Computed values

formula  symmetry  system  experiment  functional  remark  result
Ti2Sn3  Cmce  -  -  r²SCAN+rVV10, for the best-conducting or the mean polarisation  above a zero of ε1 at 0.45 eV that is too damped to count  E_pl of the lowest plasmon mode (best-conducting or average polarization) 15.88 eV
CdClHgP  Pmma, #51  -  -  HSE06, on the structure from r²SCAN+rVV10, of the electrons alone, at long wavelengths  -  HSE06-calculated refractive-index anisotropy Δn 0.112; index of refraction calculated with HSE06 2.257
AlMn₅  Cmmm, #65  -  -  DFT (r2SCAN)  -  cell volume per atom 13.8 Å3/atom
CuHfNaSe₃  Pnma, #62  -  -  DFT (r2SCAN)  -  magnetization M 0.00 Bohr magnetons per atom
S  Pnnm, #58  -  -  the Bethe-Salpeter equation for an X-ray absorption spectrum (on r²SCAN's bands)  at one of S's 4 sites  σ_abs at the first S K-edge XAS peak (BSE) 0.61 Mb
PdSr  Cmcm, #63  -  -  DFT (r2SCAN)  -  r2SCAN square-wire resistivity ρ (w = 8 nm, T = 300 K, any SOC correction included) 60.9 μΩ cm; Drude relaxation time at 300 K (r2SCAN, with any spin-orbit correction) 48.1 fs; ρ_ph(77 K) from Ziman's formula (r2SCAN, with any SOC correction) 5.80 μΩ cm; r²SCAN intraband plasma frequency with spin-orbit coupling correction, if any 1.94 eV; temperature coefficient of the phonon-limited resistivity at 300 K (r2SCAN, with any spin-orbit correction) 0.342 % per K; ratio of the largest to the smallest principal resistivity 1.62
O₆PdV₂  C2/c, #15  -  -  r²SCAN+U  -  shear modulus 19 GPa; Young's modulus 51 GPa
Cl₆Hg₃Te₂Zr  P2₁/c, #14  -  -  r²SCAN+rVV10  -  formation enthalpy -1.26 eV per atom
FeVO₄·H₂O  P1̄, #2  -  -  r²SCAN+U  -  shear modulus 41 GPa; Young's modulus 102 GPa
CaRu2Si2  I4/mmm  -  -  r²SCAN with the coupling to phonons  -  electronic heat capacity coefficient γ_el (r2SCAN functional) 3.85 mJ/(mol K²)
zinc-blende SeZn  F4̄3m, #216  temperature: 300  thermal conductivity = 18 W/(m K) (300 K, CVD material)  hybrid DFT (HSE06)  -  BTE-predicted c-direction phonon thermal conductivity κ_ph at 300 K in HSE06 19.22 W/m·K
Co21Ge2B6  Fm-3m  (100) surface  -  DFT (r2SCAN)  -  surface energy per unit area 2.30 J/m^2